LiNbRhTl [F-43m]; PBEsol; hole mass (harmonic mean over directions): 0.303 m_e; shear modulus (Hill average): 57.28 GPa; Young's modulus (Hill average): 152.4 GPa; elastic constant C11: 196.4 GPa; elastic constant C12: 127.0 GPa
Ca2O7Ta2 [Fd-3m], +1% strain applied along the [110] axis; LAK; hole mass (harmonic mean over directions): 1.821 m_e; energy relative to the unstrained cell: 0.964 meV/atom; uniaxial stress, positive in tension: 2.624 GPa